DFT results

r2SCAN meta-GGA run on tetragonal Ir6RhV (No. 123), Fe-for-Ir substitution (Fe_Ir) (next to 8 Ir and 4 Rh), 1 in every 24 substituted finished: density of states N(E) averaged over approximately E_F ± 0.4 eV = 0.863 states/eV per atom, spin polarization near E_F = -1.15 %, net magnetic moment of the simulation cell (spin only) = 4.27 μ_B, maximum site-projected spin moment = 3.263 μ_B
HSE12s run on hexagonal GaLaPd (No. 187), neutral interstitial Pd (Pd_i), 36-atom host supercell finished: density of states N(E) averaged over approximately E_F ± 0.4 eV = 0.621 states/eV per atom
r2SCAN meta-GGA run on cubic CoRhTiZn (No. 216) finished: density of states N(E) averaged over approximately E_F ± 0.4 eV = 0.266 states/eV per atom
vdW-DF-C09 run on Ti3MoSi4 (Cmc21), neutral Ti-on-Mo antisite, 32-atom cell finished: density of states N(E) averaged over approximately E_F ± 0.4 eV = 0.544 states/eV per atom
DFT (PBEsol) run on rhombohedral AlCaGa2Pd4 (No. 166) (remark: doubtful) finished: density of states N(E) averaged over approximately E_F ± 0.4 eV = 0.353 states/eV per atom
r2SCAN meta-GGA run on orthorhombic C3OTi4 (No. 65) finished: density of states N(E) averaged over approximately E_F ± 0.4 eV = 0.310 states/eV per atom
SG4 run on hexagonal IrN3Sr3 (No. 176) finished: density of states N(E) averaged over approximately E_F ± 0.4 eV = 0.635 states/eV per atom
r²SCAN+SOC run on rhombohedral C4HfV3 (No. 166), neutral antisite Hf on the vanadium sublattice (Hf_V) (site 1 of 2), 32-atom host supercell finished: density of states N(E) averaged over approximately E_F ± 0.4 eV = 0.397 states/eV per atom
vdW-DF3-opt1 run on Sc6N5 (C2/m) finished: density of states N(E) averaged over approximately E_F ± 0.4 eV = 0.239 states/eV per atom
r2SCAN meta-GGA run on PtTe2 (P-3m1) finished: density of states N(E) averaged over approximately E_F ± 0.4 eV = 0.371 states/eV per atom
r²SCAN-L run on TaRh (Pmma) finished: density of states N(E) averaged over approximately E_F ± 0.4 eV = 0.831 states/eV per atom
DFT (PBEsol) run on tetragonal Pd5Ti3 (No. 123), Li-for-Ti substitution (Li_Ti) (next to 9 Pd and 5 Ti), 1 in every 12 substituted finished: density of states N(E) averaged over approximately E_F ± 0.4 eV = 0.699 states/eV per atom